Computed values

Crystal; Space group; Case; Functional; Remark; Result
NiPdGe; P4/nmm; (100)-oriented surface, 5.5 Å film; PBE; -; density of states within about 0.2 eV of the Fermi energy 0.515 states/eV per atom
PdNiGeSi; P21; (001) surface, 5.6 Å film; PBEsol; -; density of states within about 0.2 eV of the Fermi energy 0.496 states/eV per atom
hcp ruthenium metal; P63/mmc; (0001)-oriented surface, 6.4 Å film; PBEsol; -; density of states within about 0.2 eV of the Fermi energy 0.910 states/eV per atom
Si2CGe; Pmn21; -; rSCAN; -; density of states within about 0.2 eV of the Fermi energy 0.112 states/eV per atom
hcp magnesium metal; P63/mmc; (10-10)-oriented surface, 22.0 Å film; PBE+D3(BJ); -; density of states within about 0.2 eV of the Fermi energy 0.463 states/eV per atom
Ag2Au3; Immm; -; PBE; -; density of states within about 0.2 eV of the Fermi energy 0.235 states/eV per atom
TiSnSe4; Pmn21; sheet, 4 layers; rVV10; -; density of states within about 0.2 eV of the Fermi energy 0.326 states/eV per atom
Ag2PrSi2; I4/mmm; (100)-oriented surface, 4.2 Å film; r²SCAN; -; "density of states within about 0.2 eV of the Fermi energy 0.885 states/eV per atom; DOS spin polarization near EF 43.69 %; largest atomic spin magnetic moment 2.122 μB"
SnNiCu2; Cmcm; (001)-oriented surface, 8.6 Å film; PBEsol; -; density of states within about 0.2 eV of the Fermi energy 0.503 states/eV per atom
AlY2Si2; Immm; (100)-oriented surface, 4.1 Å film; PW91; doubtful; density of states within about 0.2 eV of the Fermi energy 0.468 states/eV per atom
PbGe; P3m1; (11-20)-oriented surface, 7.8 Å film; AM05; -; density of states within about 0.2 eV of the Fermi energy 0.411 states/eV per atom
Ga2NAs; R3m; -; PBE; -; density of states within about 0.2 eV of the Fermi energy 0.128 states/eV per atom
TaSe2; P63/mmc; sheet, 4 layers; LDA; -; density of states within about 0.2 eV of the Fermi energy 0.781 states/eV per atom
TiCoCuAl; P4mm; (110) surface, 5.9 Å film; r2SCAN+rVV10; -; density of states within about 0.2 eV of the Fermi energy 0.552 states/eV per atom
Al3Pt2Nb; Pmc21; (110)-oriented surface, 3.7 Å film; PBE; doubtful; density of states within about 0.2 eV of the Fermi energy 0.393 states/eV per atom
4H-elemental silver; P63/mmc; (0001)-oriented surface, 11.7 Å film; PBE+D3(BJ); -; density of states within about 0.2 eV of the Fermi energy 0.286 states/eV per atom